DFT results

formula, space group, case, theory, result
NpPt, Cmcm, +1% biaxial strain in the (001) plane, optB88-vdW+SOC, "density of states within about 0.2 eV of the Fermi level 2.762 states/eV per atom; largest spin moment on one atom 3.232 μB; largest orbital moment on one atom, in size 3.264 μB"
InGaB₂As₄, #8, P = 5 GPa, DFT-LDA, volume 17.5 Å³/atom